DFT results

LiF (Fm-3m), neutral Li vacancy defect, 54-atom cell by PBEsol => total spin moment ms of the cell 1 μ_B, maximum local spin moment 0.078 μ_B
TiSnS2Se2 (P3m1), S-site Cl (next to 3 Sn), 1 in 8 by r²SCAN+D3(BJ) (remark: doubtful) => total spin moment ms of the cell 0.335 μ_B, maximum local spin moment 0.119 μ_B